Simulation summary

crystal	symmetry	system	functional	volume [Å³/atom]
GeSb₂S₄	I-4m2	at 2 gigapascals	SevenNet-l3i5 (machine-learned potential)	23.0